First-principles data

According to r²SCAN, Sc7Ru2Se2 [Imm2, orthorhombic] has a bulk modulus of 88.0 GPa.